First-principles data

* GeSi₂N₄ in Pm, Vac_{Si}[0] defect (site 2 of 4), 28-atom supercell: MS2 total magnetization of the cell 4 μ_B, maximum local spin moment 0.722 μ_B
* ordered Mg₀.₂Zn₀.₈O in Cm, Vac_{Zn}[0] defect (site 3 of 4), 30-atom supercell: r2SCAN+D3(BJ) total magnetization of the cell 2 μ_B, maximum local spin moment 0.269 μ_B
* antimony sulfide iodide in Pnma, Sn_{Sb} defect, 1 out of 8: PBE+D3(BJ) (remark: doubtful: the moment doesn't fit the electron count, so bands are partly filled on this k-mesh) total magnetization of the cell 0.666 μ_B, maximum local spin moment 0.134 μ_B
* Ga₂AlN₃ in P3m1, Vac_{Ga}[0] defect (site 1 of 4), 48-atom supercell: WC (remark: doubtful) total magnetization of the cell 2.992 μ_B
* NbVO₅ in Cc, Va_{V}[0] defect, 28-atom supercell: DFT (PBEsol) total magnetization of the cell 5 μ_B, maximum local spin moment 1.224 μ_B
* zirconium diselenide in P2₁/c, Nb_{Zr} defect, doped with 25% niobium: AM05 (remark: doubtful: the moment doesn't fit the electron count, so bands are partly filled on this k-mesh) total magnetization of the cell 0.810 μ_B, maximum local spin moment 0.546 μ_B
* Pb₂SnBr₂I₄ in P3m1, Vac_{Pb}[0] defect (next to 3 Br and 3 I), 36-atom supercell: PBE+D3(BJ) total magnetization of the cell 1.984 μ_B, maximum local spin moment 0.204 μ_B
* B35 iron germanide, Geᵢ[0] defect, 36-atom supercell: DFT (PBE) (remark: doubtful) total magnetization of the cell 23.58 μ_B
* NiPtF₆ in R-3, Hᵢ[0] defect, 32-atom supercell: DFT-LDA total magnetization of the cell 7.001 μ_B, maximum local spin moment 1.520 μ_B
* ordered GeSn₁.₅Si₀.₅N₄ in Pm, Al_{Sn} defect (site 2 of 3), 1 out of 6: HSEsol (remark: doubtful) total magnetization of the cell 1 μ_B
* ordered Ge₀.₅Si₀.₅O₂ in P2₁, Ga_{Si} defect, 1 out of 4: SCAN total magnetization of the cell 1 μ_B, maximum local spin moment 0.207 μ_B
* In2GaAlN4 in Pm, Cd substituting for Al, 1 in 4: AM05 (remark: doubtful) total magnetization of the cell 0.000 μ_B, maximum local spin moment 0.000 μ_B